We ran transition-state theory on optB88-vdW//r2SCAN+rVV10 (no better than guessing on published processes) on the initial uptake of RuO4 after the inhibitor thiophene (100 Pa; a layer with a one-molecule gap in each cell wherever it stays) on bare Ru(0001) vs. methylated a-SiO2 as a SiOCH model (2.8 nm⁻² Si-CH3, 1.4 nm⁻² OH) (precursor at 10 Pa) (remark: r2SCAN+rVV10 missed its lab check on sticking probabilities; first steps on ideal surfaces, not a film's selectivity; one patch of a glass that a learned potential made; the slab may have a lower form; this approach missed its lab check on selectivity; uptake on Ru(0001) may be too high; uptake on SiOCH may be too low) and found that its log10 of the uptake rate ratio of Ru(0001) to SiOCH at 150 °C is 12.0, its log10 of the uptake rate ratio of Ru(0001) to SiOCH at 250 °C is 10.5 and its log10 of the uptake rate ratio of Ru(0001) to SiOCH at 350 °C is 9.5.